* Zn2Ir2LaB (P4/mmm, #123), neutral zinc-on-boron antisite, 24-atom host supercell, chemical potentials taken from the elemental phases: r2SCAN+D3(BJ)-ATM formation energy 2.3 eV